First-principles data

Crystal & Case & Functional & Remark & Initial-state Ga 1s binding-energy shift (relative to its element's mean in the defect-free film) [eV] & Initial-state Ga 1s binding-energy shift (relative to the same atom without the defect) [eV] \\
\hline
amorphous Ga-Zn oxide (Ga:Zn = 2:1) & Ga atom (bonded to 4 O; 3.25 Å from the defect) (the lower in shift of 2 such) at an O vacancy holding two H (charge 0; as two H on metals; the missing O was bonded to 2 Ga and 1 Zn; nearest metals Ga at 2.0 Å, Zn at 2.0 Å, Ga at 2.3 Å, Ga at 3.2 Å and Ga at 3.2 Å) & r2SCAN & not checked against measurements; a learned potential made the glass; with the core hole its sign may differ & -0.20 & 0.11 \\
amorphous Ga-Zn oxide (Ga:Zn = 1:1) & Ga atom (bonded to 5 O; 3.95 Å from the defect) at an O vacancy holding one H (charge +1; as H on metal; the missing O was bonded to 1 Ga and 3 Zn; nearest metals Zn at 1.9 Å, Zn at 1.9 Å, Ga at 2.0 Å, Zn at 2.4 Å and Zn at 3.7 Å) & r2SCAN & not checked against measurements; a learned potential made the glass; without the cell's charged background, about 0.2 eV higher per unit of positive charge; with the core hole its sign may differ & -0.19 & 0.15 \\
amorphous indium-gallium oxide (1:5 In:Ga) & Ga atom (bonded to 4 O; 2.25 Å from the defect) at interstitial H (charge +1; as a hydroxyl; nearest metals Ga at 2.3 Å, Ga at 2.5 Å, Ga at 2.5 Å, Ga at 2.7 Å and Ga at 3.2 Å) & r2SCAN & not checked against measurements; a learned potential made the glass; without the cell's charged background, about 0.2 eV higher per unit of positive charge; with the core hole its sign may differ & -0.04 & 0.12 \\
amorphous Ga2O3 (a-Ga2O3) & Ga atom (bonded to 4 O; 3.34 Å from the defect) (the lower in shift of 2 such) at an O vacancy (charge 0; the missing O was bonded to 3 Ga; nearest metals Ga at 1.4 Å, Ga at 1.5 Å, Ga at 2.3 Å, Ga at 3.3 Å and Ga at 3.3 Å) & r2SCAN & not checked against measurements; a learned potential made the glass; with the core hole its sign may differ & 0.11 & -0.01 \\
amorphous In-Ga oxide (In:Ga = 1:2) & Ga atom (neighbours O at 1.80, 1.92 and 1.92 Å; H at 1.55 Å; nearest metal Ga at 2.85 Å; 1.55 Å from the defect) at an O vacancy holding one H (charge -1; as H on metal; the missing O was bonded to 2 In and 1 Ga; nearest metals In at 1.9 Å, In at 1.9 Å, Ga at 1.9 Å, In at 3.3 Å and Ga at 3.5 Å) & r2SCAN & not checked against measurements; a learned potential made the glass; metals trap two of the electrons, and in HSE06 such forms are almost never as stable as charge +1; without the cell's charged background, about 0.2 eV higher per unit of positive charge; with the core hole its sign may differ & 0.23 & 0.04 \\